First-principles data

Task: estimate the HSE06 on r2SCAN+rVV10 geometries result for a free-standing (110) film of 6 cation layers cut from tetragonal (P42/nmc) HfO2 (indexed on a 3.6 × 3.6 × 5.2 Å cell, with 2 NH3 taken up on each face per 26 Å² cell) (remark: not checked against measurements; it may have no barrier to the lower form; the bare film was held to its symmetry; sensitive to the arrangement of H; only metastable).
Answer: ionization potential change ΔI compared with the bare slab (bulk valence band top to vacuum level, both faces averaged) -2.84 eV